First-principles data

Within PBEsol, As replacing Ge (As$_{Ge}$) (site 3 of 7) in ordered Ge$_{0.4375}$Si$_{0.5625}$ (P3m1) (14.3% As substitution) is found to have a computed gap between filled and empty levels of 0.000 eV.
Within PBE+D3(BJ), C replacing N (C$_{N}$) (site 2 of 8) in Sn$_{3}$GeSi$_{2}$N$_{8}$ (Pm) (6.25% C substitution) is found to have a computed gap between filled and empty levels of 0.413 eV.
Si replacing Ga (Si$_{Ga}$) in In$_{3}$GaSe$_{3}$S (P3m1) (1-in-4 replacement) was studied in rVV10, where its computed gap between filled and empty levels equals 0.000 eV.
Within LDA, a neutral Te vacancy (site 3 of 6) in WMo3Se2Te6 (P3m1) (36-atom cell) is found to have a computed gap between filled and empty levels of 0.047 eV.
Bi replacing Ge (Bi$_{Ge}$) (3-fold site) in SnSi$_{2}$CGe$_{2}$ (P3m1) (ε$_{biaxial}$ = -2%, strain plane (0001) in the ordered-cell basis, doping level 1/8) was studied in HSEsol, where its computed gap between filled and empty levels equals 0.000 eV.
Within r²SCAN, Bi replacing Se (Bi$_{Se}$) in ZrHfS$_{3}$Se (P3m1) (1-in-4 replacement) is found to have a computed gap between filled and empty levels of 0.000 eV.
Within vdW-DF-cx, Br substituting for S (next to 3 Sn) in Sn2PtS4Se2 (P-3m1) (1 in 16) is found to have a computed gap between filled and empty levels of 0.000 eV.
A neutral Cs vacancy (V$_{Cs}$) (6-fold site) in cubic Cs$_{3}$AlF$_{6}$ (Fm$\bar{3}$m) (calculated in a cell of 40 atoms) was studied in PBE, where its computed gap between filled and empty levels equals 0.000 eV.
Neutral antisite Se on the Pb sublattice (Se$_{Pb}$) (next to 2 S and 4 Se) in ordered PbS$_{0.5}$Se$_{0.5}$ (P4/mmm) (calculated in a cell of 32 atoms) was studied in PBE (remark: doubtful: the moment doesn't fit the electron count, so bands are partly filled on this k-mesh), where its computed gap between filled and empty levels equals 0.000 eV.
Within LDA, P replacing Te (P$_{Te}$) in ordered CdSe$_{0.5}$Te$_{0.5}$ (P3m1) (1-in-9 replacement) is found to have a computed gap between filled and empty levels of 0.000 eV.
A neutral Si vacancy in Cd2SiGeAs4 (I-4) (32-atom cell) was studied in PBEsol, where its computed gap between filled and empty levels equals 0.000 eV.
Within PBE, a neutral interstitial Cu atom (Cu$_{i}$) in Al$_{3}$P$_{2}$As (P3m1) (calculated in a cell of 24 atoms) is found to have a computed gap between filled and empty levels of 0.000 eV.